When MnNi5Rh4 (C2/m) is calculated with DFT-r2SCAN, the density of states at the Fermi energy is 1.09 per eV per atom.

We ran DFT-r2SCAN on hexagonal Th2Ni17 (#194) and found that its density of states at the Fermi energy is 1.11 per eV per atom.

We ran DFT-r2SCAN on tetragonal CaNbPd6 (#123) and found that its density of states at the Fermi energy is 0.21 per eV per atom.

We ran r2SCAN+rVV10 on tetragonal CuGa2Te4 (#111) and found that its density of states at the Fermi energy is 0.50 per eV per atom.